With r2SCAN on HSE06 geometries, we obtain for a complex of a carbon atom occupying an oxygen lattice site and a germanium atom occupying a gallium lattice site (C_O–Ge_Ga) in monoclinic gallia (defect charge 0, electron spin 1/2, Ga site with 4 Ga–O bonds averaging 1.84 Å and O site with 3 O–Ga bonds averaging 1.87 Å, symmetry approx. C1) a net spin on all the C atoms of 0.81 electrons, a net spin on all the Ga atoms of 0.00 electrons, a net spin on all the Ge atoms of 0.02 electrons and a net spin on all the O atoms of 0.17 electrons.
With optB88-vdW//rev-vdW-DF2, we obtain for Al(CH3CH(CH2)CH3)2(Me-amd) adsorbed on Al-terminated NiAl(100) (Me-amd: N,N'-dimethylacetamidinate) (remark: the same calculation in rev-vdW-DF2 missed its lab check; some starts fell apart, so it may be short-lived) an adsorption energy (negative if bound) of -3.22 eV and a formation energy (against Al(s), CH4(g), NH3(g) and H2(g)) of 4.87 eV.
With PBEsol, we obtain for the band of the skeletal bend at C bonded to two C and N (mixed with the bend of CH bonded to two C; the highest in wavenumber of 3 such; one mode per cell) at the reacting site after the step OH* + aniline → NHPh* + H2O on hydroxylated monoclinic HfO2(-111), with 2.3 terminal OH and 2.3 bridging OH per nm² (1.3 nm² cell) (remark: not checked against measurements; the product may have lower forms) an infrared intensity (per cell, field normal to the surface) of 14 km/mol.
Calculations on an O atom (bonded to 1 In and 2 Ga at 1.85 to 2.27 Å) in amorphous In-Ga-Zn oxide (In:Ga:Zn = 2:3:1) (defect-free, quenched sample 3) with r2SCAN (remark: such values missed their lab check; a learned potential made the glass) yield a quadrupole coupling C_Q of ¹⁷O of 5.47 MHz and a field-gradient asymmetry η of 0.39.